Computed values

a shorted capacitor of polar (Pca21) ZrO2 (001) between W-ended WN(0001) electrodes, 8 cation planes thick, NiAs-type WN strained to fit the film, abrupt single-domain model, polarization counted from cubic fluorite, at the interface that the polarization points away from by r2SCAN+rVV10 (remark: not checked against measurements; the electrode is strained by up to 6.8%; the film reconstructed here) → d_int (last cation plane of the film to first plane of the electrode) 2.91 Å, buckling of the first electrode layer 0.14 Å, area-normalized Bader charge of the adjacent half-electrode 2.54 e/nm², average Bader charge per O atom in the film's outermost O layer -1.24 e, maximum height of the film's O atoms above its outermost cation plane 1.23 Å
Mo/o-Hf0.5Zr0.5O2/Mo stack in short circuit ((001)-oriented Pca2_1 film, (110)-oriented metal), 8 cation planes thick, ordered alloy, bcc Mo strained to fit the film, abrupt single-domain model, polarization counted from cubic fluorite, with Ta in place of all the outermost cations and 1/2 O added for each outermost cation at its top interface, polarized away from the top interface, at the interface that the polarization points toward by r2SCAN+rVV10 (remark: not checked against measurements; the film reconstructed here) → d_int (last cation plane of the film to first plane of the electrode) 2.56 Å, buckling of the first electrode layer 0.37 Å, area-normalized Bader charge of the adjacent half-electrode 0.54 e/nm², average Bader charge per O atom in the film's outermost O layer -1.25 e, maximum height of the film's O atoms above its outermost cation plane 1.23 Å
shorted Hf0.5Zr0.5O2 FeCAP (Pca21 phase, (001) orientation) with RuAl(110) on both sides, 8 cation planes thick, ordered alloy, CsCl-type RuAl strained to fit the film, abrupt single-domain model, polarization counted from cubic fluorite, at the interface that the polarization points toward by r2SCAN+rVV10 (remark: not checked against measurements; the film reconstructed here) → d_int (last cation plane of the film to first plane of the electrode) 2.42 Å, buckling of the first electrode layer 0.53 Å, area-normalized Bader charge of the adjacent half-electrode 0.57 e/nm², average Bader charge per O atom in the film's outermost O layer -1.38 e, maximum height of the film's O atoms above its outermost cation plane 0.91 Å
zero-bias junction of w-AlN(0001) with Si-terminated NiSi2(111) on both sides, 8 cation planes thick, fluorite-type NiSi2 strained to fit the film, abrupt single-domain model, at the interface that the polarization points toward by r2SCAN+rVV10 (remark: not checked against measurements; the electrode is strained by up to 5.8%; an electrode reconstructed) → d_int (last cation plane of the film to first plane of the electrode) 2.37 Å, buckling of the first electrode layer 0.02 Å, area-normalized Bader charge of the adjacent half-electrode -5.86 e/nm², average Bader charge per N atom in the film's outermost N layer -2.39 e, maximum height of the film's N atoms above its outermost cation plane -0.61 Å
shorted ZrO2 FeCAP (Pca21 phase, (001) orientation) with WSi2(110) on both sides, 8 cation planes thick, tetragonal WSi2 strained to fit the film, abrupt single-domain model, polarization counted from cubic fluorite, at the interface that the polarization points toward by r2SCAN+rVV10 (remark: not checked against measurements; the electrode is strained by up to 7.2%; the film reconstructed here) → d_int (last cation plane of the film to first plane of the electrode) 2.68 Å, buckling of the first electrode layer 0.87 Å, area-normalized Bader charge of the adjacent half-electrode -0.56 e/nm², average Bader charge per O atom in the film's outermost O layer -1.36 e, maximum height of the film's O atoms above its outermost cation plane 0.55 Å
Al/o-Hf0.5Zr0.5O2/Al stack in short circuit ((001)-oriented Pca2_1 film, (110)-oriented metal), 8 cation planes thick, ordered alloy, fcc Al strained to fit the film, abrupt single-domain model, polarization counted from cubic fluorite, at the interface that the polarization points away from by r2SCAN+rVV10 (remark: not checked against measurements; the electrode is strained by up to 6.9%; an electrode reconstructed) → d_int (last cation plane of the film to first plane of the electrode) 2.46 Å, buckling of the first electrode layer 0.77 Å, area-normalized Bader charge of the adjacent half-electrode 5.93 e/nm², average Bader charge per O atom in the film's outermost O layer -1.59 e, maximum height of the film's O atoms above its outermost cation plane 1.42 Å
a shorted capacitor of tetragonal (P4mm) KNbO3 (001) between TiC(001) electrodes, 17 cation planes thick, ending in NbO2, rock-salt TiC strained to fit the film, abrupt single-domain model, at the interface that the polarization points toward by r2SCAN+rVV10 (remark: not checked against measurements; the electrode is strained by up to 8.1%) → d_int (last cation plane of the film to first plane of the electrode) 2.25 Å, buckling of the first electrode layer 0.20 Å, area-normalized Bader charge of the adjacent half-electrode 0.24 e/nm², average Bader charge per O atom in the film's outermost O layer -1.25 e, maximum height of the film's O atoms above its outermost cation plane 0.04 Å
a shorted capacitor of tetragonal (P4mm) KNbO3 (001) between Co-ended CoAl(001) electrodes, 17 cation planes thick, ending in KO, CsCl-type CoAl strained to fit the film, abrupt single-domain model, at the interface that the polarization points away from by r2SCAN+rVV10 (remark: not checked against measurements) → d_int (last cation plane of the film to first plane of the electrode) 2.27 Å, buckling of the first electrode layer 0.27 Å, area-normalized Bader charge of the adjacent half-electrode 2.07 e/nm², average Bader charge per O atom in the film's outermost O layer -1.15 e, maximum height of the film's O atoms above its outermost cation plane 0.34 Å